At the r2SCAN+U level, Rb2Fe2O3 (space group Cm) shows a largest atomic moment of 3.22 μB, a magnetisation of 0.00 T and a lead of parallel spins over the best other order of -152 meV per magnetic atom. At the r²SCAN level, RuCrSr₂O₆ (space group Fm3̄m) shows a volume of 11.7 Å³ per atom. At the r²SCAN level, Sn₃NiFe₂ (space group Cmmm) shows a largest atomic moment of 2.54 μB, a magnetisation of 0.00 T, a size of the spin polarisation at Fermi level of 0.00 % and a lead of parallel spins over the best other order of -33 meV per magnetic atom. At the r²SCAN level, Ir₅Ta₂Si (space group P4/mbm) (spin polarization neglected) shows a volume of 14.9 Å³ per atom. According to r²SCAN, BaWF8 (space group Pna21) has a computed band gap of 3.91 eV. According to r2SCAN+rVV10, YSe₂F (space group C2) has a formation energy of -2.39 eV per atom. According to r2SCAN+rVV10, O₂Al₂F₈ (space group P2₁) has a density of 2.92 g/cm³, an energy above competing phases of 23 meV/atom and a cohesive energy of 4.31 eV/atom. According to r²SCAN, InCo₆N₃ (space group Pmmm) has a density of 7.65 g/cm³, an energy above competing phases of 172 meV/atom, a cohesive energy of 4.36 eV/atom and a states at Fermi level of 0.60 per eV per atom.